formula & space group & case & functional & smallest-magnitude principal value of the ¹³C hyperfine tensor [MHz] & A(¹³C) principal value (second largest in magnitude) [MHz] & A(¹³C) principal value (largest in magnitude) [MHz] & core-polarization contribution to the ¹³C isotropic hyperfine coupling constant [MHz] \\
\hline
4H-SiC & P63mc & vacancy of Si next to interstitial H, 4H polytype, charge -2, spin 1/2, on the quasi-cubic site of Si, about C1 symmetry, nucleus: C with 3 Si at 1.83 to 1.84 Å, with the most spin & HSE06 & 50.2 & 50.3 & 230 & -68.7 \\